Q: What does DFT-r2SCAN give for Rh3Pt8Ge (P-3m1) (remark: the magnetic order is undecided)?
A: The largest local moment is 0.43 μ_B, the magnetisation μ0M is 0.18 T, the Fermi-level spin polarization magnitude is 11 % and the min(E_non-FM) − EFM is 2 meV per magnetic atom.

Task: estimate the DFT-r2SCAN result for Mo3BaN6 (P-62m) (remark: the magnetic order is undecided).
Answer: largest local moment 0.17 μ_B, magnetisation μ0M 0.00 T, Fermi-level spin polarization magnitude 0.00 % and min(E_non-FM) − EFM -4 meV per magnetic atom

Task: estimate the DFT-r2SCAN result for Al2Ti4Sb (P4/nmm).
Answer: largest local moment 0.52 μ_B, magnetisation μ0M 0.00 T, Fermi-level spin polarization magnitude 0.00 % and min(E_non-FM) − EFM -7.4 meV per magnetic atom

Task: estimate the DFT-HSE06 result for Sc2Mn5O8 (Cmmm) (remark: the magnetic order is undecided).
Answer: largest local moment 4.31 μ_B, magnetisation μ0M 0.34 T and min(E_non-FM) − EFM -64 meV per magnetic atom

Task: estimate the r2SCAN+U result for Ti3Co2O8 (R-3m).
Answer: largest local moment 2.49 μ_B, magnetisation μ0M 0.00 T and min(E_non-FM) − EFM -6 meV per magnetic atom

Q: What does DFT-r2SCAN give for Pt4RhOsNi2Co (I4mm) (remark: the magnetic order is undecided)?
A: The largest local moment is 2.22 μ_B, the magnetisation μ0M is 0.00 T, the Fermi-level spin polarization magnitude is 0.00 % and the min(E_non-FM) − EFM is -1 meV per magnetic atom.

Q: What does r2SCAN+rVV10 give for NaPtSc6I12 (R-3) (remark: the magnetic order is undecided)?
A: The largest local moment is 0.08 μ_B and the magnetisation μ0M is 0.02 T.

Q: What does DFT-r2SCAN give for MnNi2CdSn (P3m1) (remark: the magnetic order is undecided)?
A: The largest local moment is 3.91 μ_B, the magnetisation μ0M is 0.00 T, the Fermi-level spin polarization magnitude is 0.00 % and the min(E_non-FM) − EFM is -1 meV per magnetic atom.